Simulation summary

Within r2SCAN+rVV10, a top Al atom (originally bonded to 2 O and 2 F) carrying 1 TMEDA (TMEDA = tetramethylethylenediamine) on amorphous Al2O3 film surface carrying 7.2 fluorine atoms per nm² (1.11 nm² cell) (remark: one patch of a glass that a learned potential made; the surface is metastable, as it has a lower form) is found to have an atoms-in-molecules (AIM) Bader charge of Al of 2.59 e, a total net charge on the ligands (Bader) of 0.07 e, a Δz(Al), outward positive of 0.04 angstrom, a minimum Al-surface bond length of 1.82 angstrom and a number of surface atoms still bonded to the Al atom of 3.
Within r2SCAN+rVV10, a top Al atom (originally bonded to 5 F) carrying 2 CH3 (the surface has 2 F fewer) on 5-fold site of α-AlF3(01-12) (1.92 nm² cell) is found to have an atoms-in-molecules (AIM) Bader charge of Al of 2.54 e, a total net charge on the ligands (Bader) of -1.46 e, a Δz(Al), outward positive of 1.19 angstrom, a minimum Al-surface bond length of 1.75 angstrom and a number of surface atoms still bonded to the Al atom of 3.
An Al atom occupying a Si lattice site (Al_{Si}) in alpha-quartz SiO2 was studied in r²SCAN, where its Bader charge of the Al atom in charge state -1 equals 2.60 e.
Within r2SCAN+rVV10, a top Al atom (originally bonded to 4 F and 2 O) carrying 1 CH3 (the surface has 1 F fewer) on AlOF in the amorphous phase (in a rebuilt form of the surface, 1.39 nm² cell) (remark: one site of one small amorphous model) is found to have an atoms-in-molecules (AIM) Bader charge of Al of 2.55 e, a total net charge on the ligands (Bader) of -0.75 e, a Δz(Al), outward positive of 0.07 angstrom, a minimum Al-surface bond length of 1.84 angstrom and a number of surface atoms still bonded to the Al atom of 5.
Within r2SCAN+rVV10, a neutral Al atom on Ga's site in clean GaN(10-10) surface under +3.0% in-plane strain (1.40 nm² cell) is found to have a Bader charge of the Al atom (in the top atomic layer) of 2.42 e, a Bader charge of the Al atom (in the second atomic layer) of 2.50 e, a Bader charge of the Al atom (in the third atomic layer) of 2.48 e, a Bader charge of the Al atom (in the fourth atomic layer) of 2.49 e and a Bader charge of the Al atom (in the sixth atomic layer) of 2.49 e.
Within GGA-PBEsol, Al_Ti in the TiN(001)/m-ZrO2(010)/TiN(001) stack (in the electrode's outer plane at interface 1, at a site bonded to 5 N + 1 O, 9.2×10¹³ per cm²) (remark: one site in one model) is found to have an atoms-in-molecules (AIM) net charge on the aluminum atom of 2.48 e.
An Al atom occupying an Y lattice site (Al_{Y}) in cubic Y2O3 (on the 8a site with 6 O neighbours at a mean 2.28 Å) was studied in r²SCAN (remark: may be far off, from a poor partition), where its Bader charge of the Al atom in charge state +3 equals 2.56 e and its Bader charge of the Al atom in charge state 0 equals 2.58 e.
Within GGA-PBEsol, Al on W's site in a stack of orthorhombic Hf0.5Zr0.5O2 between W(001) electrodes (in the electrode's outer plane at interface 1, at a site bonded to 2 Hf + 8 W, 7.5×10¹³ per cm²) (remark: one site in one model) is found to have an atoms-in-molecules (AIM) net charge on the aluminum atom of 0.50 e.
Within r2SCAN+rVV10, an Al atom occupying a Mo lattice site (Al_{Mo}) in 2H-MoTe2 (P63/mmc, hexagonal) (remark: this charge state isn't settled) is found to have a Bader charge of the Al atom in charge state +1 of 1.77 e and a Bader charge of the Al atom in charge state 0 of 1.91 e.
Within r²SCAN, Al in an interstitial position (Al_{i}) in ferroelectric LiNbO3 (R3c, rhombohedral) (remark: the guest may have taken a host atom's site) is found to have a Bader charge of the Al atom in charge state +3 of 2.60 e.
Within r²SCAN, Al in an interstitial position (Al_{i}) in zinc blende CdS (F-43m, cubic) (remark: the guest may have taken a host atom's site) is found to have a Bader charge of the Al atom in charge state +1 of 2.15 e.
Within r²SCAN, Al in an interstitial position (Al_{i}) in beta-Ga2O3 (C2/m, monoclinic) is found to have a Bader charge of the Al atom in charge state +3 of 2.60 e.
Within HSE, Al on W's site in a stack of monoclinic HfO2(010) between W(110) electrodes with 5.6 more O per nm² (in the electrode's outer plane at interface 1, at a site bonded to 1 O + 10 W, 9.4×10¹³ per cm²) (remark: one site in one model) is found to have an atoms-in-molecules (AIM) net charge on the aluminum atom of 1.54 e.
Within GGA-PBEsol, Al on Mo's site in a stack of amorphous Al2O3 between Mo(110) electrodes (in the electrode's outer plane at interface 1, at a site bonded to 3 Al + 10 Mo, 8.9×10¹³ per cm²) (remark: one site in one model) is found to have an atoms-in-molecules (AIM) net charge on the aluminum atom of 0.75 e.
Al on Pt's site in a stack of amorphous HfO2 between Pt(111) electrodes (in the electrode's outer plane at interface 1, at a site bonded to 1 O + 9 Pt, 9.9×10¹³ per cm²) was studied in HSE (remark: one site in one model; run without spin), where its atoms-in-molecules (AIM) net charge on the aluminum atom equals 2.29 e.
Within r²SCAN, Al in an interstitial position (Al_{i}) in Si (remark: may be far off, from a poor partition) is found to have a Bader charge of the Al atom in charge state +2 of 1.95 e and a Bader charge of the Al atom in charge state +1 of 1.67 e.
Within GGA-PBEsol, Al on N's site in a stack of monoclinic HfO2(010) between TiN(001) electrodes (2.4 Å from the electrode's outer plane at interface 1, at a site bonded to 5 Ti, 9.4×10¹³ per cm²) (remark: one site in one model; the defect moves or rebonds away from this site) is found to have an atoms-in-molecules (AIM) net charge on the aluminum atom of 2.46 e.
Within HSE, Al in place of Ta in the a-HfO2 stack between TaN(001) electrodes, with an added 4.8 O/nm² (in the electrode's outer plane at interface 1, at a site bonded to 5 N + 1 O, 8.0×10¹³ per cm²) (remark: one site in one model) is found to have an atoms-in-molecules (AIM) net charge on the aluminum atom of 2.52 e.
Al on Si's site in ZrSiO4 (I41/amd) was studied in r²SCAN, where its Bader charge of the Al atom in charge state -1 equals 2.57 e.
Within r²SCAN, an Al atom occupying a Ge lattice site (Al_{Ge}) in alpha-quartz GeO2 (P3121, trigonal) (remark: this charge state isn't settled) is found to have a Bader charge of the Al atom in charge state +3 of 2.58 e and a Bader charge of the Al atom in charge state -1 of 2.59 e.
An Al atom occupying a C lattice site (Al_{C}) in Si2CN4 (Aea2, orthorhombic) was studied in r²SCAN, where its Bader charge of the Al atom in charge state +3 equals 2.53 e, its Bader charge of the Al atom in charge state +1 equals 2.47 e, its Bader charge of the Al atom in charge state 0 equals 2.45 e and its Bader charge of the Al atom in charge state -1 equals 2.35 e.
Al on Ti's site in a stack of monoclinic HfO2(001) between Ti3AlC(001) electrodes (in the electrode's outer plane at interface 1, at a site bonded to 4 Al + 1 C + 1 O, 7.5×10¹³ per cm²) was studied in GGA-PBEsol (remark: one site in one model), where its atoms-in-molecules (AIM) net charge on the aluminum atom equals 1.39 e.
Within GGA-PBEsol, Al occupying one N lattice site in an orthorhombic-phase Hf0.5Zr0.5O2 stack with TiN(111) top and bottom electrodes and excess O at an areal density of 5.6 nm⁻² (in the electrode's outer plane at interface 1, at a site bonded to 6 Ti, 6.3×10¹³ per cm²) (remark: one site in one model; the defect moves or rebonds away from this site) is found to have an atoms-in-molecules (AIM) net charge on the aluminum atom of 1.62 e.
Within r²SCAN, Al in an interstitial position (Al_{i}) in rutile TiO2 (P42/mnm, tetragonal) is found to have a Bader charge of the Al atom in charge state +3 of 2.59 e.